First-principles data

rutile TiO<sub>2</sub> with 2 Ti replaced by Al and 1 oxygen vacancy in a supercell of 8 formula units, lowest arrangement found, (110) film at -1% biaxial strain, space group Cm, the ideal rutile cell's axes a ≤ b by PBEsol (remark: not checked against measurements; undoped rutile TiO2 comes out much too soft; includes local shifts around the defects) -> mean polar displacement of Ti along a 0.052 Å, mean polar displacement of Ti along b 0.052 Å, mean polar displacement of Ti along c 0.039 Å
a single Ru adatom on Cu(100) with Sb in a quarter of its top layer by RPBE (remark: not checked against measurements; the adatom is metastable, as it's lower once it enters or rearranges the surface; it may sink or react before it hops; the added element's arrangement is assumed) -> barrier for exchange with a surface atom 0.043 eV
amorphous Ga2O3, O atom (bonded to 3 Ga at 1.87 to 1.92 Å), defect-free, quenched sample 4 by r2SCAN (remark: such values missed their lab check; a learned potential made the glass) -> quadrupole coupling C_Q of ¹⁷O 5.18 MHz, field-gradient asymmetry η 0.33
bulk GaN (P63mc) in which germanium occupies 2.78% of the nitrogen positions (impurity density 1.2×10²¹ cm⁻³), periodic array of neutral dopants, at the undoped r2SCAN lattice, no spin-orbit coupling by HSE06 on r²SCAN geometries (remark: not checked against measurements; one dopant per cell can't show mixed charge states) -> number of free carriers per dopant in the host's bands 0.00
InGaZnO<sub>4</sub> (amorphous, quench rate = 270 K/ps), Ga atom (with a share of the trapped electrons; neighbours O at 1.89, 1.89 and 1.95 Å; nearest metal Zn at 2.53 Å; 1.45 Å from the defect) at an O vacancy (charge 0; the missing O was bonded to 1 In, 1 Ga and 2 Zn; nearest metals Ga at 1.5 Å, Zn at 1.8 Å, In at 2.3 Å, Zn at 2.6 Å and Ga at 3.4 Å) by r2SCAN (remark: not checked against measurements; a learned potential made the glass; the structure isn't a minimum in HSE06; includes a lasting rearrangement of the glass; with the core hole its sign may differ) -> initial-state Ga 1s binding-energy shift (relative to its element's mean in the defect-free film) -0.30 eV, initial-state Ga 1s binding-energy shift (relative to the same atom without the defect) 0.03 eV
Zr<sub>2</sub>Al<sub>2</sub>O<sub>7</sub> in the amorphous state, reaction Al-O + H2O → Al-OH + H-O of one molecule with one Al-O bond, at one 1.81 Å bond picked as typical, with the attacked Al bonded to 5 O, and the leaving O to 1 Al and 2 Zr at angles of 112° and 133° to the bond by rev-vdW-DF2 on r²SCAN+rVV10 geometries (remark: the same calculation in r2SCAN+rVV10 missed its lab check on reaction energies; a learned potential made the glass; other bonds change too; the search is unsure in glasses with a metal; the attacked bond doesn't fully break) -> reaction energy (from the free gas and the empty glass, negative if favourable) 0.82 eV
m-HfO2, Tc on Hf's site, net spin 2 μB at charge -1 and 1 μB at charge -2 by r2SCAN (remark: such energies were too low in their lab check) -> vertical photoionization energy (electron release from charge -2) 1.27 eV
bare Mo(110) surface, surface Mo atom (bonded to 10 Mo, and to Cl of the adsorbate; level with the adsorbate-free surface's top heavy atom; one of 5 alike) beside the adsorbed product of the step MoO2Cl* → MoO2* + Cl* (earlier: MoO2Cl2 dissociates at its bond to Cl), coverage 0.89 per nm² by r²SCAN+rVV10 (remark: the product may have lower forms) -> shortest bond length Mo-Mo 2.65 Å, longest bond length Mo-Mo 3.17 Å, bond length Mo-Cl (to the adsorbate) 2.57 Å
CH<sub>3</sub>NH<sub>2</sub>(ads) → CH<sub>3</sub>(ads) + NH<sub>2</sub>(ads) on Al-terminated theta-CuAl<sub>2</sub>(001) by optB88-vdW//rev-vdW-DF2 (remark: not checked against measurements) -> reaction energy (each species adsorbed separately) -1.07 eV
the reaction 3 MoBr4(g) + 7/2 SiH2I2(g) → Mo3Si(s) + 5/2 SiBr2(g) + 7 HBr(g) + 7 I(g) by optB88-vdW//rev-vdW-DF2 (remark: this method missed its lab check, putting depositions too far uphill) -> electronic reaction energy 13.96 eV, reaction free energy with each gas at 1 bar (200 °C) 8.48 eV, reaction free energy with each gas at 1 bar (300 °C) 7.38 eV, reaction free energy with each gas at 1 bar (400 °C) 6.30 eV
β-MoSi2 in P6222, Se on Si's site by r²SCAN with HSE06 band edges (remark: an unsure finite-size correction; a charge may not be stable; this method missed its lab check on levels) -> zero phonon line (electron capture at charge +2) 0.28 eV, relaxation energy (electron capture at charge +2) 0.07 eV, emission width at 300 K (electron capture at charge +2) 0.14 eV
gas-phase dissociative electron attachment e⁻ + 1-C6H12 → CH2CHCH2CH2 + C2H5⁻, parent molecule: 1-hexene by ωB97M-V//ωB97X-D3(BJ) (remark: not checked against measurements) -> thermochemical threshold energy at 0 K 3.97 eV
rutile-phase TiO<sub>2</sub>, (111) film at +3% biaxial strain, space group Cc by r²SCAN+rVV10 (remark: not checked against measurements) -> share of O in the valence band edge 0.96, share of Ti in the conduction band edge 0.95, share of O in the conduction band edge 0.05
first intermediate along the reaction coordinate for breaking the Si-N bond of Si(NH<sub>2</sub>)<sub>3</sub>-NHSi(NH<sub>2</sub>)<sub>3</sub> (a cluster representing silicon nitride) with HF<sub>2</sub>⁻ in aqueous medium, 3 further explicit waters, etchant at 1 mol/L, associative path; at this point: adduct by B3LYP-D4/C-PCM -> Si-N distance (bond to the leaving group) 1.748 Å, Si-F distance (new bond) 1.747 Å, angle between the new bond and the bond to the leaving group 92 degrees
bare C54-TiSi2(001), reaction [C4H9S]* + MoCl5 → Cl* + [C4H9S]MoCl4 at a full inhibitor layer of butanethiol (bound by BuSH → C4H9S* + H*; 5.1 per nm²), 1.57 nm² cell, gas at 10 Pa by transition-state theory on optB88-vdW//r²SCAN+rVV10 (remark: not checked against measurements; each molecule is taken to wait as the bound ion; from a constrained structure, not a true saddle; other bonds change too; the slab has a lower form; with estimated vibrations) -> log10 of the reverse rate constant in s⁻¹ (400 °C) 0.0, log10 of the reaction probability per collision (400 °C) -7.4
short-circuited W(110)/wurtzite Al<sub>0.75</sub>Sc<sub>0.25</sub>N(0001)/W(110) capacitor, 8 cation planes thick, ordered alloy with zigzag chains of the rarer cation, bcc W strained to fit the film, abrupt single-domain model by r²SCAN+rVV10 (remark: the same calculation in HSE06 missed its lab check; the electrode is strained by up to 6.7%) -> electron barrier (interface that the polarization points away from) 1.40 eV, electron barrier (interface that the polarization points toward) 2.30 eV, hole barrier (interface that the polarization points away from) 2.82 eV, hole barrier (interface that the polarization points toward) 1.92 eV
gas-phase reaction Ti(CH2tBu)(NMe2)3 → Ti(NMe2)3 + CH2tBu by ωB97M-V//PBE0-D3(BJ) -> bond dissociation enthalpy at 298 K 250.0 kJ/mol, Gibbs energy of reaction at 298 K and 1 bar 188 kJ/mol, Gibbs energy of reaction at 500 K and 1 bar 145 kJ/mol, Gibbs energy of reaction at 700 K and 1 bar 103 kJ/mol
elementary step CH<sub>3</sub>CH<sub>2</sub>OH* + * → CH<sub>2</sub>CH<sub>2</sub>OH* + H* on Ir(111) by rev-vdW-DF2 (remark: this method missed its lab check) -> activation barrier from the adsorbed reactant 0.63 eV, energy of the transition state relative to the gas-phase reactant -0.16 eV
Ti(Hf) substitutional point defect at the 180° domain wall with (100) wall plane in FE orthorhombic Pca2_1 HfO<sub>2</sub>, with the tetragonal pattern kept and the polar layers in register, charge 0, defect at (0, 0, 0) of the non-polar parent's cell, one defect per 51 Å² of wall, wall moving with oxygen staying in its cation tetrahedron by r²SCAN+rVV10 (remark: not checked against measurements; the fixed cell favours places midway through a step; depends on the cell's width) -> barrier for the wall to step through the defect (easier direction) 0.357 eV, barrier for the wall to step through the defect (harder direction) 0.358 eV, highest overall climb for the wall to pass the defect (easier direction) 0.431 eV, highest overall climb for the wall to pass the defect (harder direction) 0.432 eV
polar Pca2₁ ZrO<sub>2</sub> containing Ca on 3.12% of cation sites together with compensating O-site vacancies on 1.56% of O sites, (111) film at +1% biaxial strain, one quasi-random Zr31CaO63 cell, uniform polarization reversal through the tetragonal structure by PBEsol (remark: not checked against measurements) -> switching barrier 25.4 meV per formula unit, energy of the reversed state relative to the start, with the dopants left in place 10.1 meV per formula unit, spontaneous polarization (half the charge switched along c) 47.0 μC/cm²
vapor-phase CH<sub>2</sub>CHO splitting into neutral HCO and CH<sub>2</sub> fragments, parent molecule: vinoxy radical by r²SCAN-D4//ωB97X-D3(BJ) (remark: not checked against measurements) -> bond dissociation energy at 0 K 4.14 eV
polar Pca2₁ phase of Hf<sub>0.5</sub>Zr<sub>0.5</sub>O<sub>2</sub> with 6.25 cat.% Ce, (111) film at 0% biaxial strain, one quasi-random Hf15Zr15Ce2O64 cell by LDA (remark: not checked against measurements) -> lattice constant a 5.209 Å, lattice constant b 5.031 Å, lattice constant c 5.047 Å
the aqueous reaction H2O + H10OSi5 (SMILES O[SiH]1[SiH2][SiH2][SiH2][SiH2]1) → SiH(OH)2(SiH2SiH2SiH2SiH3), undissociated molecules at 1 mol/L in pure water, no explicit solvent by ωB97M-V/C-PCM//B3LYP-D4 (remark: checked against only a few measurements) -> Gibbs energy of reaction at 25 °C -92.0 kJ/mol
MoO<sub>2</sub>Cl<sub>2</sub>* + H* → MoO<sub>2</sub>Cl* + HCl* on Si-terminated Mo<sub>5</sub>Si<sub>3</sub>(110) by optB88-vdW//rev-vdW-DF2 (remark: this method puts whole depositions too far uphill) -> reaction energy (each species adsorbed separately) 1.09 eV